DFT results

Crystal, Symmetry, System, Functional, Remark, PAW-sphere p spin population of the atom [electrons]
indium gallium zinc oxide InGaZnO4, "P2/m, no. 10", "N interstitial defect (N_i), Ga and Zn ordered in rows, charge +2, spin 1/2, about Cs symmetry, nucleus: N with 2 O at 1.33 to 1.36 Å and 1 In at 2.20 Å, part of the defect and with the most spin", HSE06, -, 0.497
alpha-Al2O3, "R-3c, no. 167", "pair made of a substitutional C impurity at the Al site and a substitutional N impurity at the O site (CAl–NO), charge +1, spin 1/2, about C1 symmetry, nucleus: O with 1 C at 1.31 Å and 2 Al at 2.02 to 2.21 Å, 2.3 Å from the atom with the most spin", HSE06, this charge is never the stable one, 0.032
rutile TiO2, "P4_2/mnm, no. 136", "substitutional Cu impurity at the Ti site (CuTi), charge -1, spin 1, about D2h symmetry, nucleus: O with 2 Ti at 1.91 to 1.92 Å and 1 Cu at 1.99 Å, 1.99 Å from the atom with the most spin, mean of 2 alike", HSE06, -, 0.091
monoclinic ZrO2, "P2_1/c, no. 14", "substitutional As impurity at the Zr site (AsZr), charge 0, spin 1/2, about C1 symmetry, nucleus: O with 1 As at 1.78 Å and 2 Zr at 2.18 to 2.25 Å, 1.78 Å from the atom with the most spin", HSE06, this charge is never the stable one, 0.075
β-Si3N4, "P6_3/m, no. 176", "O interstitial defect (O_i), charge +1, spin 1/2, about C1 symmetry, nucleus: O with 1 N at 1.30 Å and 1 Si at 1.66 Å, part of the defect, 1.3 Å from the atom with the most spin", HSE06, -, 0.178
ordered Hf0.5Zr0.5O2, "Pc, no. 7", "substitutional Ti impurity at the Hf site (TiHf), polar orthorhombic phase, Hf and Zr in alternate (001) planes, charge +1, spin 1/2, about C1 symmetry, nucleus: O with 1 Hf at 2.13 Å, 1 Ti at 2.14 Å, 1 O at 2.29 Å and 1 Zr at 2.29 Å, with the most spin", HSE06, "a lower, rearranged state exists", 0.509
low quartz (SiO2), -, "pair made of an O-site vacancy and a H interstitial defect (V_O–H_i), charge 0, spin 1/2, about C1 symmetry, nucleus: O with 2 Si at 1.61 to 1.62 Å, 1.62 Å from the atom with the most spin", HSE06, this charge is never the stable one, 0.056
hafnium oxide HfO2, "Pca2_1, no. 29", "oxygen divacancy (VO–VO), charge +1, spin 1/2, on the O site with 3 Hf at a mean 2.10 Å and the O site with 4 Hf at a mean 2.18 Å, about C1 symmetry, nucleus: O with 4 Hf at 2.12 to 2.29 Å, 2.12 Å from the atom with the most spin", HSE06, the electron may be partly the host's own, 0.008
sinoite (Si2N2O), -, "substitutional Al impurity at the Si site (AlSi), charge +1, spin 1, about C1 symmetry, nucleus: O with 2 Si at 1.61 to 1.64 Å, 2.71 Å from the atom with the most spin", HSE06, -, 0.028
wurtzite ZnO, -, "substitutional C impurity at the O site (CO), charge +1, spin 3/2, about C3v symmetry, nucleus: O with 4 Zn at 1.93 to 2.00 Å, 3.22 Å from the atom with the most spin, mean of 9 alike", HSE06, this charge is never the stable one, 0.037
rutile GeO2, "P4_2/mnm, no. 136", "substitutional Cu impurity at the Ge site (CuGe), charge -1, spin 1, about D2h symmetry, nucleus: O with 2 Ge at 1.84 Å and 1 Cu at 1.96 Å, 1.96 Å from the atom with the most spin, mean of 2 alike", HSE06, -, 0.094
β-Ga2O3, "C2/m, no. 12", "substitutional Mg impurity at the Ga site (MgGa), charge 0, spin 1/2, on the Ga site with 6 O at a mean 2.00 Å, about C1 symmetry, nucleus: O with 3 Ga at 1.84 to 1.96 Å, 3.05 Å from the atom with the most spin", HSE06, -, 0.019